We ran r2SCAN+rVV10 with HSE06 band edges on a vacant Sc site in AgScP2Se6 in P-31c (in the growth that favours it most) (remark: further charges may be stable) and found that its formation energy with Fermi level at valence band top (charge -2) is 2.99 eV and its formation energy with Fermi level at valence band top (charge -3) is 4.54 eV.
When Si on N's site in 4H-AlN in P63mc (site 2a at 0 0 0.31, in the growth that favours it most) is calculated with r2SCAN with HSE06 band edges (remark: further charges may be stable), the formation energy with Fermi level at valence band top (charge +3) is 0.46 eV, the formation energy with Fermi level at valence band top (charge +2) is 1.81 eV, the formation energy with Fermi level at valence band top (charge +1) is 3.85 eV, the formation energy with Fermi level at valence band top (charge 0) is 5.90 eV and the formation energy with Fermi level at valence band top (charge -1) is 9.06 eV.